[r2SCAN+rVV10] polar orthorhombic (space group No. 29) HfO2 co-substituted with Al (6.25% of cation sites) and Ti (3.12% of cation sites) plus compensating O-site vacancies (1.56% of O sites), at zero stress, single quasirandom Hf29Al2TiO63 supercell without domain walls, tensor axes: 1 long axis, 3 along P (P = 0 in fluorite) (remark: not checked against measurements): effective d33,f of a film clamped by its substrate, along c = -3.95 pm/V